DFT results

MgHfZn (100) surface [No. 129], thickness t = 6.4 Å
functional: HSEsol+SOC
calculated band-gap energy: 0.00 eV

Ti$_6$Sn$_2$O (111) surface [No. 225], thickness t = 9.5 Å
functional: r²SCAN
calculated band-gap energy: 0.00 eV

Pu2O2S [P-3m1], (10-11) surface, 8.8 Å film
functional: r²SCAN
remark: doubtful: the cell isn't fully relaxed
calculated band-gap energy: 0.02 eV

NbSnS3Se [Ima2]
functional: r²SCAN
calculated band-gap energy: 0.00 eV

LiBi$_3$O$_4$At$_2$ (110) surface [No. 38], thickness t = 7.9 Å
functional: HSE06
calculated band-gap energy: 1.80 eV

IrRhIn$_2$ [No. 225]
functional: r2SCAN+SOC
calculated band-gap energy: 0.00 eV

ZrNiAuAl (10$\bar{1}$0) surface [No. 164], thickness t = 11.0 Å
functional: HISS+SOC
calculated band-gap energy: 0.00 eV

La6Ag5Al, (010) film, about 8 Å thick ({110} on the underlying cubic axes)
functional: HSE06
calculated band-gap energy: 0.00 eV